{"formula": "rhombohedral Ga2SeTe2", "sg": "R3m", "xc": "SCAN", "electronic DOS in a window of about ±0.2 eV centered on the Fermi energy [states/eV per atom]": 0.390}
{"formula": "Li2AgIn", "sg": "F-43m", "xc": "r²SCAN", "electronic DOS in a window of about ±0.2 eV centered on the Fermi energy [states/eV per atom]": 0.309, "average v_F [10⁵ m/s]": 10.83}
{"formula": "orthorhombic Ni4PdPtMn2", "sg": "Pmmm", "xc": "LDA", "electronic DOS in a window of about ±0.2 eV centered on the Fermi energy [states/eV per atom]": 1.115, "spin polarization near the Fermi level [%]": 14.06, "max. atomic spin moment m_s [μ_B]": 3.118}
{"formula": "ZrTiSiGe", "sg": "Pmmm", "case": "+2% uniaxial strain along [001]", "xc": "GGA-PBE", "electronic DOS in a window of about ±0.2 eV centered on the Fermi energy [states/eV per atom]": 0.527, "average v_F [10⁵ m/s]": 3.489, "elastic strain energy [meV atom⁻¹]": 1.460, "stress along the uniaxial loading direction (positive for tension) [GPa]": 1.325}
{"formula": "rhombohedral RuBiO3", "sg": "R3m", "case": "lattice fixed to that of BiAlO3", "xc": "LDA+U", "electronic DOS in a window of about ±0.2 eV centered on the Fermi energy [states/eV per atom]": 0.672}
{"formula": "tetragonal tantalum digermanide (TaGe2)", "sg": "I4/mmm", "xc": "PBE+SOC", "electronic DOS in a window of about ±0.2 eV centered on the Fermi energy [states/eV per atom]": 0.283, "average v_F [10⁵ m/s]": 7.636}
{"formula": "cubic FeV2Si", "sg": "Fm-3m", "xc": "GGA-PBEsol", "remark": "not the ground state", "electronic DOS in a window of about ±0.2 eV centered on the Fermi energy [states/eV per atom]": 1.182, "average v_F [10⁵ m/s]": 2.525, "spin polarization near the Fermi level [%]": 10.61, "max. atomic spin moment m_s [μ_B]": 2.013}
{"formula": "KPdIn", "sg": "F-43m", "xc": "LDA", "electronic DOS in a window of about ±0.2 eV centered on the Fermi energy [states/eV per atom]": 0.525}
{"formula": "CsCl-type SiRu", "sg": "Pm-3m", "xc": "TPSS", "electronic DOS in a window of about ±0.2 eV centered on the Fermi energy [states/eV per atom]": 0.145}
{"formula": "rhombohedral HgMgSe2", "sg": "R-3m", "xc": "vdW-DF-cx", "remark": "doubtful", "electronic DOS in a window of about ±0.2 eV centered on the Fermi energy [states/eV per atom]": 0.101}
{"formula": "tetragonal Cu4CdO5", "sg": "I-4m2", "xc": "rSCAN", "electronic DOS in a window of about ±0.2 eV centered on the Fermi energy [states/eV per atom]": 0.989}
{"formula": "cubic molybdenum monocarbide (MoC)", "sg": "F-43m", "xc": "LDA", "electronic DOS in a window of about ±0.2 eV centered on the Fermi energy [states/eV per atom]": 0.584, "average v_F [10⁵ m/s]": 3.998}
{"formula": "trigonal W2HfN3", "sg": "P-3m1", "case": "external pressure of 16 GPa", "xc": "SCAN", "electronic DOS in a window of about ±0.2 eV centered on the Fermi energy [states/eV per atom]": 0.370}
{"formula": "cubic niobium-three-tin (Nb3Sn)", "sg": "Pm-3n", "case": "lattice fixed to that of Nb3Ge", "xc": "GGA-PBEsol", "electronic DOS in a window of about ±0.2 eV centered on the Fermi energy [states/eV per atom]": 1.332}
{"formula": "tetragonal copper (Cu)", "sg": "I4/mmm", "xc": "WC+SOC", "electronic DOS in a window of about ±0.2 eV centered on the Fermi energy [states/eV per atom]": 0.313, "average v_F [10⁵ m/s]": 10.73}
{"formula": "trigonal MnCdTe2", "sg": "P-3m1", "xc": "GGA-PBEsol", "electronic DOS in a window of about ±0.2 eV centered on the Fermi energy [states/eV per atom]": 0.429, "average v_F [10⁵ m/s]": 3.823, "spin polarization near the Fermi level [%]": -7.66, "max. atomic spin moment m_s [μ_B]": 4.092}